hexagonal La2BiAs [P63/mmc] was studied in r2SCAN+rVV10, where its colour CIELAB (L*) equals 68, its colour CIELAB (a*) equals -5, its colour CIELAB (b*) equals 1 and its colour CIELAB (C*) equals 5. Within r²SCAN, tetragonal BaScCo4P4 [P4/mmm] is found to have a colour CIELAB (L*) of 70, a colour CIELAB (a*) of -1, a colour CIELAB (b*) of 2 and a colour CIELAB (C*) of 2.